Q: What does PBEsol on r2SCAN geometries give for a Cr atom occupying a Ta lattice site (CrTa) in tantalum disilicide (#180) (chemical potentials bounded by the elemental phases or spontaneous vacancy formation, competing compounds not considered) (remark: not checked against measurements)?
A: The Cr impurity formation energy in the Ta-rich limit, referenced to bulk Cr is 1.05 eV and the Cr impurity formation energy in the Si-rich limit, referenced to bulk Cr is -0.70 eV.